formula	theory	minimum bond length from adsorbed-species aluminum to surface ruthenium [Å]	minimum Al-Al bond length between adsorbate and surface [Å]	minimum bond length from adsorbed-species chlorine to surface ruthenium [Å]	internal Al-C bond length of the adsorbate [Å]	intramolecular C–C bond length of the adsorbed species [Å]	r_max(Al–Cl), adsorbate-internal bonds [Å]
adsorbed Al(C2H5)Cl2 on Al/Ru-terminated RuAl(110)	rev-vdW-DF2	2.66	2.71	2.57	1.99	1.52	2.24